AlVTa (#38) / DFT (r2SCAN) / V–V nearest-neighbor distance: 2.39 Å / Al–Al nearest-neighbor distance: 2.47 Å / NN V–Al separation: 2.47 Å / NN Ta–Al separation: 2.92 Å / NN Ta–V separation: 2.93 Å
Ba3Bi2ThO9 (P-3m1) / DFT (r2SCAN) / average Bader volume of Ba: 25.5 Å^3 / average Bader volume of Bi: 14.3 Å^3 / average Bader volume of Th: 17.1 Å^3 / average Bader volume of O: 15.6 Å^3
Au4LaCa (#119) / DFT (r2SCAN) / Fermi-level DOS including spin-orbit effects: 0.42 per eV per atom
CeFeI6 (P-31m) / r2SCAN+U+rVV10 / ⟨q_Bader⟩(Ce): 1.82 e / ⟨q_Bader⟩(Fe): 1.03 e / ⟨q_Bader⟩(I): -0.48 e
SnMgCs2S4 (#82) / r2SCAN+rVV10 shifted to the HSE06 gap / long-wavelength refractive index: 2.04 / optical permittivity ε_opt: 4.17 / real part of the complex refractive index at 589 nm: 2.13 / birefringence in the long-wavelength limit: 0.098 / birefringence (λ = 589 nm): 0.109 / V-number: 16
Ni3CuS8 (#148) / DFT (r2SCAN) / Cu 3d orbital occupancy per atom: 9.6 / occupied Cu 3d band center relative to the Fermi level: -2.54 eV / Ni 3d orbital occupancy per atom: 8.5 / occupied Ni 3d band center relative to the Fermi level: -3.07 eV / S 3p orbital occupancy per atom: 4.4 / occupied S 3p band center relative to the Fermi level: -4.79 eV
Au5Sc (#65) / DFT (r2SCAN) / average Bader volume of Sc: 10.1 Å^3 / average Bader volume of Au: 19.4 Å^3
ReSrO4Cl (#12) / hybrid DFT (HSE06) / calculated energy band gap: 3.49 eV
double perovskite MgCa2TeO6 / DFT (r2SCAN) / electron mass parallel to the b-axis: 0.54 m_e / m_e* (17° from c*): 0.62 m_e / m_e* (17° from [100]): 0.65 m_e
Ta5As4 (#87) / DFT (r2SCAN) / lightness (L*): 75 / a* coordinate in CIELAB color space: 0.00 / CIELAB yellow-blue coordinate b*: 3 / C* value in CIELAB color space: 3
Cu5Y4Ca (#123) / DFT (r2SCAN) / width of the photon-energy range with hyperbolic dispersion: 0.00 eV / mean interband ε″ (800–2500 nm): 31
C10H13NaO9 (#2) / r2SCAN+rVV10 / electric field gradient (EFG) V_zz at sodium nuclei: -0.90 ×10²¹ V/m² / asymmetry parameter η of the Na EFG tensor: 0.92 / magnitude of e²qQ/h at the Na site: 2.26 MHz / highest-frequency Na NQR line: 1.28 MHz
Zn4Au3PdBa2 (#115) / DFT (r2SCAN) / lightness (L*): 83 / a* coordinate in CIELAB color space: -2 / CIELAB yellow-blue coordinate b*: 1 / C* value in CIELAB color space: 2
Al2CoSr (#63) / DFT (r2SCAN) / ε″ (interband, 3 eV): 9.9 / ε″ (interband, 5 eV): 5.5
Nb4ZnC3 (P63/mmc) / DFT (r2SCAN) / ε″ (interband, 0.5 eV): 40 / ε″ (interband, 0.75 eV): 34 / ε″ (interband, 1 eV): 37 / ε″ (interband, 1.25 eV): 36 / ε″ (interband, 1.5 eV): 40 / ε″ (interband, 2 eV): 30
C17H13CuN3O6 (C2) / hybrid DFT (HSE06) / highest Cu on-site moment magnitude within atom-centered spheres: 0.75 μB